diffusion of the Mo self-interstitial along the coincidence interface of tetragonal MoSi2(110) with Ru(0001), matched at 7:19 surface cells, rotated by 4.2°, Ru strained by 1.6% and 1.3%
functional: PBEsol
remark: the same calculation in r2SCAN missed its lab check; an idealized interface; metastable, as the host can rebuild around the defect; the defect's lowest form includes an antisite, and might come apart; a path might leave an antisite behind
activation energy for migration along [1̄11]: 2.32 eV
in-plane migration barrier perpendicular to [1̄11]: 2.32 eV
lowest activation energy for migration along the boundary minus that in the bulk: 1.08 eV
migration barrier in the easiest direction minus the bulk's, plus the segregation energy: -2.43 eV